{"formula": "amorphous In-Ga-Zn oxide (In:Ga:Zn = 1:4:1)", "case": "O atom (bonded to 1 In and 2 Ga; 3.56 Å from the defect) at an O vacancy holding two H (charge +2; as one H on metal and a hydroxyl; the missing O was bonded to 3 Ga; nearest metals Ga at 1.8 Å, Ga at 2.4 Å, Ga at 2.8 Å, Ga at 2.9 Å and Ga at 3.1 Å)", "xc": "DFT-r2SCAN", "remark": "such values missed their lab check; a learned potential made the glass", "nuclear quadrupole coupling constant C_Q of ¹⁷O [MHz]": 3.58, "quadrupole asymmetry parameter η": 0.46}
{"formula": "amorphous InGaZnO4 quenched at 270 K/ps", "case": "O atom (bonded to 1 In, 1 Ga and 2 Zn at 1.90 to 2.18 Å), quenched structure 4, no defects", "xc": "HSE06 on r2SCAN geometries", "remark": "such values missed their lab check; a learned potential made the glass", "nuclear quadrupole coupling constant C_Q of ¹⁷O [MHz]": -3.55}
{"formula": "amorphous In-Ga oxide (In:Ga = 1:1)", "case": "O atom (bonded to 2 In and 1 Ga at 1.82 to 2.11 Å), defect-free, quenched sample 4", "xc": "r2SCAN with semicore states", "remark": "such values missed their lab check; a learned potential made the glass", "nuclear quadrupole coupling constant C_Q of ¹⁷O [MHz]": 4.24}
{"formula": "amorphous 4:1:1 indium-gallium-zinc oxide", "case": "O atom (bonded to 4 In; 2.71 Å from the defect) at an O vacancy (charge +2; the missing O was bonded to 3 In and 1 Ga; nearest metals In at 2.2 Å, In at 2.3 Å, In at 2.4 Å, Ga at 2.4 Å and In at 3.1 Å)", "xc": "LAK on r2SCAN geometries", "remark": "such values missed their lab check; a learned potential made the glass", "nuclear quadrupole coupling constant C_Q of ¹⁷O [MHz]": 3.29}